{"formula": "gas-phase dissociative electron attachment e⁻ + HfCp(NMe2)3 → HfCp(NMe2)2 + NMe2⁻", "xc": "r²SCAN-D4//ωB97X-D3(BJ)", "remark": "not checked against measurements", "thermodynamic threshold (T = 0 K) [eV]": 3.25}
{"formula": "gas-phase dissociative ionization e⁻ + GaBr3(thf) → GaBr2(thf)⁺ + Br + 2 e⁻", "case": "thf: tetrahydrofuran", "xc": "PBE0-D3(BJ)//ωB97X-D3(BJ)", "remark": "not checked against measurements", "thermodynamic threshold (T = 0 K) [eV]": 10.02}
{"formula": "Cl⁻ formation from gaseous SiOCl by electron-induced ion-pair dissociation, leaving SiO⁺", "xc": "B2GP-PLYP-D3(BJ)//ωB97X-D3(BJ)", "remark": "not checked against measurements", "thermodynamic threshold (T = 0 K) [eV]": 9.94}
{"formula": "PtCl₂⁻ + O dissociation channel of electron attachment to an isolated PtOCl₂ molecule", "xc": "r²SCAN-D4//ωB97X-D3(BJ)", "remark": "not checked against measurements; a ground state's spin is unsure", "thermodynamic threshold (T = 0 K) [eV]": -0.29}
{"formula": "the gas-phase dissociative ionization e⁻ + GeMe(NH2)2 → Ge(NH2)2 + CH3⁺ + 2 e⁻", "xc": "ωB97M-V//ωB97X-D3(BJ)", "remark": "not checked against measurements", "thermodynamic threshold (T = 0 K) [eV]": 10.71}
{"formula": "gas-phase ion-pair formation e⁻ + AlPhCl → AlCl⁻ + Ph⁺ + e⁻", "xc": "B2GP-PLYP-D3(BJ)//ωB97X-D3(BJ)", "remark": "not checked against measurements", "thermodynamic threshold (T = 0 K) [eV]": 10.06}
{"formula": "electron ionization of gaseous CF₃SO₃H with neutral loss of CF₃SO₂ to leave OH⁺ and 2 free electrons", "case": "parent molecule: trifluoromethanesulfonic acid", "xc": "ωB97M-V//ωB97X-D3(BJ)", "remark": "not checked against measurements", "thermodynamic threshold (T = 0 K) [eV]": 16.71}
{"formula": "reaction IrBr₃(g) + e⁻ → IrBr₂⁺(g) + Br(g) + 2e⁻", "xc": "B2GP-PLYP-D3(BJ)//ωB97X-D3(BJ)", "remark": "not checked against measurements; a ground state's spin is unsure", "thermodynamic threshold (T = 0 K) [eV]": 11.68}
{"formula": "Se(NH₂)⁻ + Br dissociation channel of electron attachment to an isolated SeBr(NH₂) molecule", "xc": "ωB97M-V//ωB97X-D3(BJ)", "remark": "not checked against measurements", "thermodynamic threshold (T = 0 K) [eV]": 0.68}
{"formula": "gas-phase dissociative attachment (e + V(OH)₃ → OH + V(OH)₂⁻)", "xc": "CCSD(T)//ωB97X-D3(BJ)", "remark": "not checked against measurements; a ground state's spin is unsure", "thermodynamic threshold (T = 0 K) [eV]": 3.76}
{"formula": "gas-phase ion-pair formation e⁻ + Zr(MeCp)2Me → Zr(MeCp)2⁺ + CH3⁻ + e⁻", "xc": "ωB97M-V//ωB97X-D3(BJ)", "remark": "not checked against measurements", "thermodynamic threshold (T = 0 K) [eV]": 7.98}
{"formula": "gas-phase dissociative ionization e⁻ + Me2SO → CH3S(O)CH2⁺ (rearranged) + H + 2 e⁻", "case": "parent molecule: dimethyl sulfoxide", "xc": "CCSD(T)//ωB97X-D3(BJ)", "remark": "not checked against measurements", "thermodynamic threshold (T = 0 K) [eV]": 11.53}
{"formula": "the gas-phase dissociative electron attachment e⁻ + YHEt2 → YHEt⁻ + C2H5", "xc": "CCSD(T)//ωB97X-D3(BJ)", "remark": "not checked against measurements", "thermodynamic threshold (T = 0 K) [eV]": 1.77}
{"formula": "the gas-phase dissociative ionization e⁻ + Mo(CO)3(NH3) → Mo(CO)3 + NH3⁺ + 2 e⁻", "xc": "r²SCAN-D4//ωB97X-D3(BJ)", "remark": "not checked against measurements", "thermodynamic threshold (T = 0 K) [eV]": 11.22}
{"formula": "the gas-phase ion-pair formation e⁻ + toluene → C7H7⁺ (SMILES Cc1[c]cccc1) + H⁻ + e⁻", "xc": "ωB97M-V//ωB97X-D3(BJ)", "remark": "not checked against measurements", "thermodynamic threshold (T = 0 K) [eV]": 11.88}
{"formula": "gas-phase dissociative attachment (e + HfF₄(OH₂) → H₂O + HfF₄⁻)", "xc": "B2GP-PLYP-D3(BJ)//ωB97X-D3(BJ)", "remark": "not checked against measurements", "thermodynamic threshold (T = 0 K) [eV]": 0.36}
{"formula": "gas-phase dissociative ionization e⁻ + Nb(OMe) → Nb + OCH3⁺ (rearranged) + 2 e⁻", "xc": "r²SCAN-D4//ωB97X-D3(BJ)", "remark": "not checked against measurements", "thermodynamic threshold (T = 0 K) [eV]": 11.51}
{"formula": "reaction GeH₄(g) + e⁻ → GeH₃⁺(g) + H(g) + 2e⁻", "xc": "r²SCAN-D4//ωB97X-D3(BJ)", "remark": "not checked against measurements", "thermodynamic threshold (T = 0 K) [eV]": 11.63}
{"formula": "gas-phase dissociative ionization e⁻ + HfF4(NMe3) → HfF3(NMe3)⁺ + F + 2 e⁻", "xc": "B2GP-PLYP-D3(BJ)//ωB97X-D3(BJ)", "remark": "not checked against measurements", "thermodynamic threshold (T = 0 K) [eV]": 12.34}
{"formula": "the gas-phase dissociative ionization e⁻ + Si(O)HBr → SiHBr + O⁺ + 2 e⁻", "xc": "r²SCAN-D4//ωB97X-D3(BJ)", "remark": "not checked against measurements", "thermodynamic threshold (T = 0 K) [eV]": 19.86}
{"formula": "gas-phase dissociative ionization e⁻ + SiMe2Br → SiMeBr + CH3⁺ + 2 e⁻", "xc": "r²SCAN-D4//ωB97X-D3(BJ)", "remark": "not checked against measurements", "thermodynamic threshold (T = 0 K) [eV]": 12.65}
{"formula": "the gas-phase dissociative electron attachment e⁻ + SeH(OtBu) → SeH⁻ + OtBu", "xc": "r²SCAN-D4//ωB97X-D3(BJ)", "remark": "not checked against measurements", "thermodynamic threshold (T = 0 K) [eV]": -0.06}
{"formula": "gas-phase dissociative electron attachment e⁻ + PH(NMe2) → P(NMe2)⁻ + H", "xc": "r²SCAN-D4//ωB97X-D3(BJ)", "remark": "not checked against measurements", "thermodynamic threshold (T = 0 K) [eV]": 2.50}
{"formula": "gas-phase dissociative ionization e⁻ + GeMe3(NHMe) → GeMe3 + NHMe⁺ (rearranged) + 2 e⁻", "xc": "r²SCAN-D4//ωB97X-D3(BJ)", "remark": "not checked against measurements", "thermodynamic threshold (T = 0 K) [eV]": 9.40}
{"formula": "gas-phase dissociative attachment (e + ZrCl₂(OH)₂ → OH + ZrCl₂(OH)⁻)", "xc": "ωB97M-V//ωB97X-D3(BJ)", "remark": "not checked against measurements", "thermodynamic threshold (T = 0 K) [eV]": 4.37}
{"formula": "reaction CHFClI(g) + e⁻ → CHFI⁺(g) + Cl(g) + 2e⁻", "xc": "CCSD(T)//ωB97X-D3(BJ)", "thermodynamic threshold (T = 0 K) [eV]": 11.45}
{"formula": "the gas-phase dissociative electron attachment e⁻ + Zr(SH) → Zr⁻ + SH", "xc": "ωB97M-V//ωB97X-D3(BJ)", "remark": "not checked against measurements; a ground state's spin is unsure; an atom's spin-orbit lowering may be too small; the neutral has a lower form", "thermodynamic threshold (T = 0 K) [eV]": 3.12}
{"formula": "gas-phase dissociative ionization e⁻ + TaCl4(dmp) → TaCl4 + dmp⁺ (rearranged) + 2 e⁻", "case": "dmp: 3-dimethylaminopropyl", "xc": "r²SCAN-D4//ωB97X-D3(BJ)", "remark": "not checked against measurements", "thermodynamic threshold (T = 0 K) [eV]": 8.15}
{"formula": "the gas-phase dissociative ionization e⁻ + MoCl5(OMe2) → MoCl5⁺ + Me2O + 2 e⁻", "xc": "PBE0-D3(BJ)//ωB97X-D3(BJ)", "remark": "not checked against measurements", "thermodynamic threshold (T = 0 K) [eV]": 9.77}
{"formula": "NH₂⁻ + SiCl fragmentation channel in DEA to gaseous SiCl(NH₂)", "xc": "B2GP-PLYP-D3(BJ)//ωB97X-D3(BJ)", "remark": "not checked against measurements", "thermodynamic threshold (T = 0 K) [eV]": 3.81}
{"formula": "gas-phase ion-pair formation e⁻ + SnH3(OSiMe3) → SnH2(OSiMe3)⁺ (rearranged) + H⁻ + e⁻", "xc": "r²SCAN-D4//ωB97X-D3(BJ)", "remark": "not checked against measurements", "thermodynamic threshold (T = 0 K) [eV]": 8.85}
{"formula": "the gas-phase dissociative ionization e⁻ + Ru(allyl)2(CO) → Ru(allyl)2⁺ + CO + 2 e⁻", "xc": "ωB97M-V//ωB97X-D3(BJ)", "remark": "not checked against measurements; far from the other functionals", "thermodynamic threshold (T = 0 K) [eV]": 8.17}